Simulation summary

compound & symmetry & case & method & remark & result \\
\hline
α-cristobalite SiO$_2$(101) with 4.9 Q3 silanols (single Si-OH) per nm² & - & reaction O-Si(SiCl3)Cl2* + H → O-Si(SiCl3)Cl* + HCl (ligand's removal by a hydrogen atom; following O-H* + Si2Cl6 → O-Si(SiCl3)Cl2* + HCl; the grafted Si is bonded to one O of the surface; SiCl3 = trichlorosilyl), 1.63 nm² cell & r2SCAN+rVV10 & - & zero-point vibrational contribution to the activation energy out of the adsorbed precursor state 0.03 eV; ZPE contribution to the saddle-point energy relative to the separated reactants 0.05 eV; ZPE correction to the adsorption energy of the unreacted adsorbed state 0.02 eV; zero-point energy correction to the reaction energy from the separated reactants to the separated products 0.13 eV \\
SiH2(NHtBu)2 adsorbed on Ge(100)-(2×1), with one Cl on each dimer atom & - & coverage 0.39 per nm², intact & RPBE-D3//r2SCAN+rVV10 & not checked against measurements & adsorption energy, defined as E(adsorbate/surface) − E(surface) − E(free adsorbate) -0.47 eV \\
amorphous Si3N4 with 4.3 NH2 and 4.3 NH per nm² & - & F atom (in C5HF6O2, which has no bond to the surface; bonded to C; one of 6 alike) of reacted hexafluoroacetylacetone (enol) (split into C5HF6O2 (with no bond to the surface) and H (on N)), coverage 0.86 per nm² & HSE06 ΔSCF on r2SCAN+rVV10 geometries & its lab check passed, but had no case like this; one small patch, and a learned potential made the glass; the surface is metastable, as it has a lower form; other products may be lower & F 1s XPS binding energy referred to the vacuum level of the surface before adsorption and calibrated to a single measured peak 692.17 eV \\
F at an interstitial site in amorphous In-Ga-Zn oxide (In:Ga:Zn = 2:1:3 at. ratio) & - & Fermi level at the conduction band minimum, against ½F2 & DD-PBE0 & a learned potential made the glass; not checked against measurements & std. dev. of formation energy over sites, q = -1 0.23 eV \\
Si & - & interstitial arsenic atom, charge 0, spin 1/2, about Cs symmetry, nucleus: Si with 4 Si at 2.31 to 2.38 Å, 2.83 Å from the atom with the most spin, mean of 2 alike & HSE06 & the isotropic part lacks core polarization & ²⁹Si Fermi contact term -25.3 MHz; ²⁹Si anisotropic HFCC A$_{aniso}$ (A∥ = A$_{iso}$ + 2A_aniso) -1.48 MHz \\
amorphous In-Ga-Zn oxide (In:Ga:Zn = 10:1:1) & - & O atom (neighbours Zn at 1.97 Å (which has 4 O), In at 2.09 Å (5 O), In at 2.20 Å (6 O), In at 2.20 Å (6 O)), defect-free, quenched sample 2, 1 eV broadening, energy scale calibrated to ZnO's measured peak & r2SCAN with a full core hole & not checked against measurements; a learned potential made the glass & O K-edge absorption cross section at the 1st of 2 peaks 1.23 Mb; oxygen K-edge photoabsorption cross section at peak 2 of 2 0.78 Mb \\
4H-SiC & No. 186 & tantalum-on-silicon substitution, on the quasi-cubic site of Si, net spin 0 μB at charge +1 and 1 μB at charge 0 & r2SCAN & such barriers missed their lab check, and real ones can be far lower & electron capture barrier from Marcus theory (initial charge state +1) 0.01 eV; E$_b$,p (classical, CC diagram, q = 0 before capture) 2.34 eV \\
In diffusion in the fcc Cu matrix, away from grain boundaries & - & - & PBEsol & the same calculation in r2SCAN missed its lab check & activation energy for diffusion (including any defect formation energy) 1.79 eV \\
gas-phase reaction SiEt(OMe)3 → SiEt(OMe)2 + OMe & - & - & a collision-limit estimate on PBE0-D3(BJ) & not checked against measurements & log10 of the upper limit to the high-pressure-limit rate constant (s⁻¹) at 200 °C -33.3; log10 of the upper limit to the high-pressure-limit rate constant (s⁻¹) at 300 °C -24.1; log10 of the upper limit to the high-pressure-limit rate constant (s⁻¹) at 400 °C -17.6 \\
W in place of one Si atom in the top plane of the Si-terminated IrSi(011) surface & - & axes b < a < c & rev-vdW-DF2 & - & Δz of W from the topmost clean-surface atoms (positive outward) 0.41 Å; off-center displacement of W 0.41 Å; d$_{min}$(W–Ir) 2.47 Å; d$_{min}$(W–Si) 2.79 Å; q$_{Bader}$(W) 0.83 e; maximum host-atom displacement Δr$_{max}$ 0.11 Å \\
gas-phase reaction LaF2 → LaF + F & - & - & CCSD(T)//PBE0-D3(BJ) & not checked against measurements & bond dissociation enthalpy (BDE) at 298 K 622.4 kJ mol⁻¹ \\
α-AlF$_3$ & - & tungsten-on-aluminum substitution, in the growth that favours it most, with chemical potentials relative to the elements of 0 eV for W and -5.36 eV for Al & r2SCAN with HSE06 band edges & an unsure finite-size correction; not checked against measurements & E$_f$(q = +3, E$_F$ = E$_{VBM}$) -8.60 eV; E$_f$(q = +2, E$_F$ = E$_{VBM}$) -7.03 eV; E$_f$(q = -2, E$_F$ = E$_{VBM}$) 21.47 eV; E$_f$(q = -3, E$_F$ = E$_{VBM}$) 32.82 eV \\
InGaZnO$_4$ in the amorphous state & - & H atom (of a hydroxyl; nearest O at 0.986 and 1.80 Å; its O has Zn at 1.93 Å (which has 4 O), In at 2.08 Å (6 O)) at interstitial H (charge +1; as a hydroxyl; nearest metals Zn at 2.5 Å, In at 2.6 Å, Ga at 3.0 Å, In at 3.0 Å and In at 3.2 Å) & r2SCAN & such values missed their lab check, which had only other elements; a learned potential made the glass; includes a lasting rearrangement of the glass & ²H quadrupolar coupling constant (C_Q) 0.230 MHz; EFG asymmetry parameter η 0.09 \\
gas-phase electron-impact dissociative ionization TeF + e⁻ → F⁺ + Te + 2e⁻ & - & - & r2SCAN-D4//ωB97X-D3(BJ) & not checked against measurements & thermodynamic threshold (T = 0 K) 21.05 eV \\
clean (100)-oriented TiN surface & - & reaction RuCp2 → C10H9Ru* + H* (by C-H scission, with the H going to the surface's N; RuCp2 = bis(cyclopentadienyl)ruthenium) at a full inhibitor layer of acetylacetone (enol) (bound by Hacac → C5H7O2* + ½ H2; 3.4 per nm²), less one molecule per cell,, 1.78 nm² cell & optB88-vdW//r2SCAN+rVV10 & not checked against measurements & saddle-point energy relative to the isolated reactants 1.82 eV; reaction barrier from the adsorbed state 2.50 eV; shift of the transition-state energy by the inhibitor, inhibited less uninhibited surface, each at its best site 1.51 eV; reaction energy with the products still adsorbed, referenced to the separated reactants 1.38 eV \\
GaP & - & native phosphorus interstitial, charge 0, spin 1/2, about Cs symmetry, nucleus: P with 4 Ga at 2.32 to 2.36 Å, 3.79 Å from the atom with the most spin, mean of 2 alike & DD-PBE0 on HSE06 geometries & - & atomic spin population (Voronoi partitioning) 0.016 electrons \\